Calculated properties

MgSnSi2O6 (space group C2/c), neutral Mg-on-Sn antisite, 60-atom cell, from the pure elements by r2SCAN meta-GGA -> formation energy -2.91 eV